Computed values

1. 4H-carborundum, substitutional P impurity at the C site paired with a substitutional Cl impurity at the C site, lowest-energy configuration for each charge state: r²SCAN (remark: the pair may not be bound; not checked against measurements) relaxation volume (charge state +1, electron reservoir at the VBM) 25.4 Å³, relaxation volume in charge state +1 with the Fermi level at the conduction band minimum 25.8 Å³, strain derivative of the defect formation energy, dE_f/dε, for biaxial tension in the (001) plane, q = +1, EF at the VBM -674 meV/%, lowest slope of formation energy vs. tensile strain among defect orientations, uniaxial stress along [100], charge +1, Fermi level at the valence band maximum -305 meV/%, formation energy change per unit tensile strain under [100] uniaxial stress, highest value over orientations, q = +1, EF at the valence band maximum -243 meV/%
2. Ru(0001), with a full layer of H in fcc hollows, C atom (bonded to 3 F, and to Ru of the surface) of intact adsorbed CF3, coverage 0.99 per nm²: r2SCAN ΔSCF on r2SCAN+rVV10 geometries (remark: not checked against measurements; at best metastable, as a reacted form is lower) XPS chemical shift of C 1s vs. C bonded to 4 H in CH4(g) (adsorbate-free surface work function added) 3.47 eV, carbon 1s chemical shift (initial-state part, relative to carbon bonded to 4 H in CH4 vapour, after adding the work function of the surface without adsorbates) 6.98 eV, final-state (FS) term of the C 1s CLS (ref. C bound to 4 H in CH4 gas, adsorbate-free surface WF added) -3.51 eV
3. bare GaAs(110), Cl atom (bonded to Zr, and to Ga of the surface; one of 2 alike) of intact adsorbed ZrCl4, coverage 0.74 per nm²: PBEsol ΔSCF on r2SCAN+rVV10 geometries (remark: its lab check passed, but had no case like this) EB(Cl 2p3/2) (adsorbate-free surface E_vac = 0, calibrated to one experimental line) 203.82 eV
4. V_O–F complex near the SiO2/polar GaN interface, a-SiO2/GaN(000-1) N-face, interface 2, 1.4 Å into the a-SiO2: HSE (remark: one site in one model; includes a wider rearrangement of the stack; not checked against measurements) binding energy (BE) relative to gas-phase atomic F (EF − E_VBM = 0 in GaN, positive means bound) 2.62 eV, binding energy relative to an isolated F atom with the Fermi level at midgap of GaN (positive = bound) 4.23 eV
5. As dangling bond, one As, one Ga and one In backbond, near the Al2O3/In0.5Ga0.5As(001) interface with As-terminated In0.5Ga0.5As, 1.4 Å into the In0.5Ga0.5As from interface 2, the lower As-terminated (001) face of In0.5Ga0.5As against Al2O3, total charge 0, reaction: among the atoms of As-H + HCl, a step that breaks As-H, As-H and Ga-As and forms As-As and H-H: r²SCAN (remark: one path at one site in one model; not checked against measurements) reaction energy 0.99 eV
6. Rh(100) surface carrying 0.9 adsorbed bromine atoms per nm², with no termination before adsorption, removal of one surface atom as Rh(g), 1.15 nm² supercell: r2SCAN+rVV10 (remark: not checked against measurements; an upper bound; its electronic state is in doubt) removal energy at the easiest site found, with any ligands taken from the surface 6.38 eV
7. hydroxylated m-HfO2(-111) (2.3 terminal OH and 2.3 μ-OH per nm²), loss peak (mostly the O-H stretch of OH bonded to Hf) in the infrared difference spectrum (after less before, reacting groups only, field normal to the surface, 20 cm-1 line width) of the step O-H* + MoF6 → O-MoF5* + HF, 1.3 nm² surface cell: r2SCAN+rVV10 (remark: not checked against measurements; other bonds also changed, which the equation doesn't show; the product may have lower forms) IR band strength lost per cell, taken as that of one line with the same peak amplitude 13 km/mol
8. hydroxylated w-ZnO(10-10) (3.0 terminal OH, 3.0 bridging OH and 3.0 H2O per nm²), reaction O-H* + InMe3 → O-InMe2* + CH4 (first ligand exchange), 1.34 nm² supercell: transition-state theory on rev-vdW-DF2//r2SCAN+rVV10 (remark: r2SCAN+rVV10 missed its lab check on barriers; other bonds change too) log10 of the rate coefficient in s⁻¹ for crossing the barrier out of the adsorbed state at 100 °C 6.7, log10 of the rate coefficient in s⁻¹ for crossing the barrier out of the adsorbed state at 200 °C 8.1, log10 of the rate coefficient in s⁻¹ for crossing the barrier out of the adsorbed state at 300 °C 9.0, log10 of the rate coefficient in s⁻¹ for crossing the barrier out of the adsorbed state at 400 °C 9.6
9. pristine In0.5Ga0.5As(110), O atom (bonded to Ru, and to 2 In of the surface) of intact adsorbed RuO4, adsorbate coverage of 0.69 per nm²: r2SCAN ΔSCF on r2SCAN+rVV10 geometries (remark: its lab check passed, but had no case like this; the alloy is an ordered stand-in; a bond of the surface opens; less sure, as electrons probably drifted into a level that the hole pulls down) EB(O 1s) (adsorbate-free surface E_vac = 0, calibrated to one experimental line) 534.75 eV
10. rhodium monosilicide [P213, #198], (100) face, B20 structure, 18.7 Å slab, relaxed in the 1×1 cell, cut between atomic planes 1.43 Å apart, with Rh and Si outermost on both sides, for the Si atom 2.24 Å below the outermost atom: r²SCAN vertical shift from the bulk lattice site (positive towards the vacuum) 0.00 Å, displacement parallel to the surface from the ideal bulk site 0.00 Å, Bader effective charge Q 0.98 e, minimum Si-Rh distance 2.408 Å
11. clean Ir(111) single-crystal surface, ordered monolayer of the carboxylic acid C8H8O2 (R-COOH → RCOO* + ½ H2, R = benzyl), molecules packed at 4.49 per nm², 2 to a cell: r2SCAN+rVV10 on rev-vdW-DF2 geometries (remark: this kind of calculation missed its lab check; such changes were mostly too negative) ΔΦ -1.93 eV
12. wurtzite AlN [P63mc], Mg on Al's site next to interstitial H, net spin 1 μB at charge +1 and 0 μB at charge 0: r²SCAN (remark: one charge would lose its carrier to a band; such barriers missed their lab check, and real ones can be far lower) classical barrier for hole capture at charge state 0 (configuration-coordinate diagram) 0.21 eV
13. P diffusion along the Σ5(210)[001] symmetric tilt GB in bcc Mo: r²SCAN (remark: this method missed its lab check; may depend on the cell's width) solute segregation energy from the preferred site in bulk molybdenum (negative for binding) -2.46 eV
14. HfZrO4 [Pc], Ti on Hf's site next to Y on Hf's site, polar orthorhombic phase, Hf and Zr in alternate (001) planes, charge 0, spin 1/2, about C1 symmetry, nucleus: Zr with 7 O at 2.03 to 2.25 Å, 3.18 Å from the atom with the most spin: DD-PBE0 on HSE06 geometries (remark: a lower, rearranged state exists) integrated spin magnetization in the atom's Voronoi volume -0.005 electrons
15. amorphous oxide with a metal composition of In:Ga:Zn = 3:1:1, O atom (bonded to 2 In, 1 Ga and 1 Zn; 3.10 Å from the defect) at an O vacancy holding one H (charge +1; as H on metal; the missing O was bonded to 2 In and 2 Zn; nearest metals Zn at 1.7 Å, Zn at 1.8 Å, In at 2.5 Å, In at 2.7 Å and Zn at 3.6 Å): HSE06 on r2SCAN geometries (remark: such values missed their lab check; a learned potential made the glass) oxygen-17 quadrupolar coupling C_Q 2.88 MHz
16. Nb_2 on ML 1T-HfS2, lowest total energy among the structures sampled, no cluster-surface reaction: r2SCAN+rVV10 (remark: this method missed its lab check) −E_form per atom of the adsorbed cluster, relative to isolated adatoms (positive = stable) -0.01 eV, energy required to detach a single atom from the cluster onto the bare surface as an isolated adatom -0.02 eV, E/atom above the bulk metal 2.31 eV, E_bind per atom, free-atom reference (positive = stable) 4.45 eV